Simulation summary

LAK gives monoclinic Al2GaPN2 in C2 (remark: doubtful: it includes the strain energy of another functional's geometry) an E_mix (ref. Al2GaP3 and Al2GaN3, both Immm) of 317.2 meV per atom.